Simulation summary

LAK on r²SCAN geometries gives a Zn atom (bonded to 5 O; to 4 O without the defect; 3.22 Å from the defect) at an O vacancy holding one H (charge -1; as H on metal; the missing O was bonded to 3 In; nearest metals In at 1.8 Å, In at 2.0 Å, In at 3.0 Å, In at 3.5 Å and Zn at 3.5 Å) in amorphous indium zinc oxide with an atomic In:Zn ratio of 2:1 (remark: such values missed their lab check; a learned potential made the glass; it may ionize in a larger cell; metals trap two of the electrons, and in HSE06 such forms are almost never as stable as charge +1; includes a lasting rearrangement of the glass) a ⁶⁷Zn quadrupole coupling C_Q (eQV_zz/h) of -18.1 MHz.
r2SCAN gives a Zn atom (bonded to 4 O; 3.32 Å from the defect) at interstitial H (charge -1; as H on metal; nearest metals Ga at 1.6 Å, Zn at 2.1 Å, Ga at 2.9 Å, Zn at 3.0 Å and Zn at 3.3 Å) in amorphous gallium zinc oxide with an atomic Ga:Zn ratio of 1:1 (remark: such values missed their lab check; a learned potential made the glass; usually not the lowest form at this charge) a ⁶⁷Zn quadrupole coupling C_Q (eQV_zz/h) of 9.2 MHz and a quadrupolar asymmetry of 0.62.
HSE06 on r²SCAN geometries predicts that a Zn atom (bonded to 4 O; 3.06 Å from the defect) at an O vacancy holding one H (charge +1; as H on metal; the missing O was bonded to 2 In and 1 Ga; nearest metals Ga at 1.7 Å, In at 2.2 Å, In at 2.3 Å, Ga at 3.0 Å and Zn at 3.1 Å) in low-density amorphous InGaZnO4 (4.75 g/cm³) (remark: such values missed their lab check; a learned potential made the glass) has a ⁶⁷Zn quadrupole coupling C_Q (eQV_zz/h) of 26.9 MHz.
r2SCAN gives a Zn atom (bonded to 4 O; 2.34 Å from the defect) at an O vacancy with one H 2.4 Å away (charge -1; as H on metal; the missing O was bonded to 2 In, 1 Ga and 1 Zn; the metals nearest to the vacant site are In at 1.7 Å, Ga at 1.9 Å, Zn at 2.3 Å, In at 2.6 Å and Zn at 3.4 Å) in amorphous In-Ga-Zn oxide (In:Ga:Zn = 1:3:6) (remark: such values missed their lab check; a learned potential made the glass; it may ionize in a larger cell; metals trap two of the electrons, and in HSE06 such forms are almost never as stable as charge +1) a ⁶⁷Zn quadrupole coupling C_Q (eQV_zz/h) of 39.9 MHz and a quadrupolar asymmetry of 0.27.
HSE06 on r²SCAN geometries predicts that a Zn atom (bonded to 4 O; 3.83 Å from the defect) at interstitial H (charge -1; as a hydroxyl; nearest metals Zn at 2.6 Å, Zn at 2.6 Å, In at 2.7 Å, In at 2.7 Å and Zn at 3.0 Å) in amorphous indium zinc oxide with an atomic In:Zn ratio of 1:1 (remark: such values missed their lab check; a learned potential made the glass; it may ionize in a larger cell; metals trap two of the electrons, and in HSE06 such forms are almost never as stable as charge +1; includes a lasting rearrangement of the glass) has a ⁶⁷Zn quadrupole coupling C_Q (eQV_zz/h) of -18.1 MHz.
HSE06 on r²SCAN geometries gives a Zn atom (bonded to 4 O; 3.29 Å from the defect) at an O vacancy holding one H (charge -1; as H on metal; the missing O was bonded to 1 Ga and 2 Zn; nearest metals Ga at 1.5 Å, Zn at 1.5 Å, Zn at 1.9 Å, Zn at 3.1 Å and Zn at 3.2 Å) in amorphous gallium zinc oxide with an atomic Ga:Zn ratio of 1:5 (remark: such values missed their lab check; a learned potential made the glass; it may ionize in a larger cell; metals trap two of the electrons, and in HSE06 such forms are almost never as stable as charge +1) a ⁶⁷Zn quadrupole coupling C_Q (eQV_zz/h) of -23.6 MHz.
HSE06 on r²SCAN geometries predicts that a Zn atom (bonded to 5 O; to 4 O without the defect; 3.81 Å from the defect) at an O vacancy holding one H (charge -1; as H on metal; the missing O was bonded to 2 Ga and 1 Zn; nearest metals Ga at 1.8 Å, Ga at 1.9 Å, Ga at 3.1 Å, Ga at 3.1 Å and Zn at 3.3 Å) in amorphous Ga-Zn oxide (Ga:Zn = 2:1) (remark: such values missed their lab check; a learned potential made the glass; metals trap two of the electrons) has a ⁶⁷Zn quadrupole coupling C_Q (eQV_zz/h) of -29.0 MHz.
HSE06 on r²SCAN geometries gives a Zn atom (bonded to 4 O at 1.93 to 2.05 Å) in amorphous In-Ga-Zn oxide (In:Ga:Zn = 2:1:3) (defect-free, quenched sample 5) (remark: such values missed their lab check; a learned potential made the glass) a ⁶⁷Zn quadrupole coupling C_Q (eQV_zz/h) of 21.1 MHz.
HSE06 on r²SCAN geometries predicts that a Zn atom (bonded to 4 O; 2.47 Å from the defect) at interstitial H (charge -1; as H on metal; nearest metals Zn at 1.6 Å, Zn at 1.7 Å, Zn at 2.3 Å, Zn at 2.5 Å and Ga at 2.9 Å) in amorphous gallium zinc oxide with an atomic Ga:Zn ratio of 1:2 (remark: such values missed their lab check; a learned potential made the glass; usually not the lowest form at this charge) has a ⁶⁷Zn quadrupole coupling C_Q (eQV_zz/h) of -15.2 MHz.
r2SCAN gives a Zn atom (bonded to 4 O; 2.28 Å from the defect) at interstitial H (charge -1; as H on metal; nearest metals Zn at 1.6 Å, In at 1.8 Å, Zn at 2.3 Å, Zn at 3.3 Å and In at 3.4 Å) in amorphous In-Zn oxide (In:Zn = 1:2) (remark: such values missed their lab check; a learned potential made the glass; usually not the lowest form at this charge) a ⁶⁷Zn quadrupole coupling C_Q (eQV_zz/h) of -16.8 MHz and a quadrupolar asymmetry of 0.27.
LAK on r²SCAN geometries predicts that a Zn atom (with a share of the trapped electrons; neighbours O at 1.97, 2.03 and 2.11 Å; nearest metal In at 2.71 Å; 2.46 Å from the defect) at an O vacancy holding one H (charge -1; as H on metal; the missing O was bonded to 1 Ga and 3 Zn; nearest metals Zn at 1.7 Å, Ga at 2.1 Å, Zn at 2.5 Å, Zn at 2.8 Å and In at 2.8 Å) in amorphous In-Ga-Zn oxide (In:Ga:Zn = 2:1:2) (remark: such values missed their lab check; a learned potential made the glass; it may ionize in a larger cell; metals trap two of the electrons, and in HSE06 such forms are almost never as stable as charge +1) has a ⁶⁷Zn quadrupole coupling C_Q (eQV_zz/h) of 35.1 MHz and a quadrupolar asymmetry of 0.38.
HSE06 on r²SCAN geometries gives a Zn atom (bonded to 4 O at 1.96 to 1.99 Å) in amorphous indium zinc oxide with an atomic In:Zn ratio of 1:5 (defect-free, quenched sample 5) (remark: such values missed their lab check; a learned potential made the glass) a ⁶⁷Zn quadrupole coupling C_Q (eQV_zz/h) of 25.7 MHz.
r2SCAN gives a Zn atom (bonded to 5 O; 3.55 Å from the defect) at interstitial H (charge +1; as a hydroxyl; nearest metals Ga at 2.4 Å, Ga at 2.6 Å, Ga at 2.6 Å, In at 2.6 Å and In at 2.9 Å) in amorphous multicomponent oxide with In, Ga and Zn cations in a mole ratio of 3:2:1 (remark: such values missed their lab check; a learned potential made the glass) a ⁶⁷Zn quadrupole coupling C_Q (eQV_zz/h) of -10.0 MHz and a quadrupolar asymmetry of 0.50.
HSE06 on r²SCAN geometries predicts that a Zn atom (bonded to 4 O at 1.91 to 1.98 Å) in amorphous In-Ga-Zn oxide (In:Ga:Zn = 5:1:6) (defect-free, quenched sample 6) (remark: such values missed their lab check; a learned potential made the glass) has a ⁶⁷Zn quadrupole coupling C_Q (eQV_zz/h) of -8.3 MHz.
LAK on r²SCAN geometries predicts that a Zn atom (bonded to 4 O; 3.66 Å from the defect) at an O vacancy holding two H (charge 0; as two H on metals; the missing O was bonded to 2 Ga and 1 Zn; nearest metals Ga at 1.7 Å, Ga at 1.9 Å, Zn at 2.0 Å, Ga at 3.0 Å and Ga at 3.2 Å) in amorphous gallium zinc oxide with an atomic Ga:Zn ratio of 5:1 (remark: such values missed their lab check; a learned potential made the glass; the sign means little, as η is near 1) has a ⁶⁷Zn quadrupole coupling C_Q (eQV_zz/h) of -14.0 MHz.
r2SCAN gives a Zn atom (bonded to 4 O at 1.92 to 2.00 Å) in amorphous In-Ga-Zn oxide (In:Ga:Zn = 1:1:2) (defect-free, quenched sample 8) (remark: such values missed their lab check; a learned potential made the glass; the sign means little, as η is near 1) a ⁶⁷Zn quadrupole coupling C_Q (eQV_zz/h) of 14.0 MHz and a quadrupolar asymmetry of 0.91.
LAK on r²SCAN geometries predicts that a Zn atom (bonded to 5 O; 3.45 Å from the defect) at an O vacancy (charge +2; the missing O was bonded to 1 In and 2 Ga; nearest metals Ga at 2.0 Å, In at 2.4 Å, Ga at 3.0 Å, Ga at 3.1 Å and Ga at 3.2 Å) in amorphous In-Ga-Zn oxide (In:Ga:Zn = 1:2:1) (remark: such values missed their lab check; a learned potential made the glass) has a ⁶⁷Zn quadrupole coupling C_Q (eQV_zz/h) of 14.3 MHz.
r2SCAN predicts that a Zn atom (bonded to 4 O; 3.93 Å from the defect) at interstitial H (charge +1; as a hydroxyl; nearest metals Zn at 2.4 Å, Zn at 2.5 Å, Zn at 2.5 Å, Zn at 2.7 Å and In at 3.2 Å) in amorphous In-Ga-Zn oxide (In:Ga:Zn = 1:1:4) (remark: such values missed their lab check; a learned potential made the glass) has a ⁶⁷Zn quadrupole coupling C_Q (eQV_zz/h) of 24.9 MHz and a quadrupolar asymmetry of 0.81.
HSE06 on r²SCAN geometries gives a Zn atom (bonded to 4 O; 3.22 Å from the defect) at interstitial H (charge +1; as a hydroxyl; nearest metals In at 2.4 Å, In at 2.4 Å, Ga at 2.4 Å, Zn at 2.6 Å and Zn at 3.2 Å) in amorphous multicomponent oxide with In, Ga and Zn cations in a mole ratio of 3:1:2 (remark: such values missed their lab check; a learned potential made the glass) a ⁶⁷Zn quadrupole coupling C_Q (eQV_zz/h) of -22.9 MHz.
HSE06 on r²SCAN geometries gives a Zn atom (neighbours O at 1.90, 1.92 and 2.15 Å; H at 1.70 Å; nearest metal In at 2.88 Å; 1.7 Å from the defect) at an O vacancy holding one H (charge -1; as H on metal; the missing O was bonded to 3 In and 1 Zn; nearest metals Zn at 1.7 Å, In at 1.9 Å, In at 2.0 Å, In at 2.4 Å and Ga at 3.7 Å) in amorphous multicomponent oxide with In, Ga and Zn cations in a mole ratio of 2:1:1 (remark: such values missed their lab check; a learned potential made the glass; it may ionize in a larger cell; metals trap two of the electrons, and in HSE06 such forms are almost never as stable as charge +1) a ⁶⁷Zn quadrupole coupling C_Q (eQV_zz/h) of 31.0 MHz and a quadrupolar asymmetry of 0.70.